Calculated properties

When a Schottky pair in NaI (rock-salt) is calculated with HSE06, the formation energy (far apart and fully charged) is 1.48 eV.

When the (210) surface of Sc2Rh5ZnB2 (space group P4/mbm) (ending in Sc over Rh (out of Rh3Zn) and Sc) is calculated with r2SCAN, the work function is 4.22 eV.